Simulation summary

Ge3Si (C2/m) (-0.8% biaxial strain in the (100) plane) was studied in Tersoff (force field) (remark: without LO-TO splitting), where its top optical phonon equals 496 cm-1.
TlCl (Fm-3m, no. 225) was studied in PBE (remark: without LO-TO splitting), where its top optical phonon equals 62 cm-1. In experiments on TlCl (Pm-3m), the zone-centre TO phonon is 63 cm⁻¹ (infrared reflectivity oscillator fit).